DFT results

bare Si-Co-Si-terminated CoSi₂(111) surface, reaction HfCl4 → HfCl3* + Cl* at a full inhibitor layer of aniline (bound by aniline → C6H6N* + H*; 3.6 per nm²), 1.10 nm² cell / r2SCAN+rVV10 / reacting Hf-Cl distance at the transition state: 2.89 Å / reacting Hf-Si distance at the transition state: 2.80 Å / reacting Cl-Si distance at the transition state: 2.57 Å
0.50 ML O/Mo(110) in the (2×1) phase (3-fold hollow sites), reaction HfCl4 → HfCl3* + Cl* at a full inhibitor layer of aniline (bound by aniline → C6H6N* + ½ H2; 3.9 per nm²), less one molecule per cell,, 1.82 nm² cell / r2SCAN+rVV10 / reacting Hf-Cl distance at the transition state: 3.09 Å / reacting Hf-O distance at the transition state: 2.21 Å / reacting Cl-Mo distance at the transition state: 2.53 Å